Calculated properties

- ordered CdSe0.5Te0.5 (space group P-6m2): DFT (PBEsol) D(E) averaged from about 0.2 eV below to about 0.2 eV above E_F 0.161 states/eV per atom, average Fermi velocity 3.819 10⁵ m/s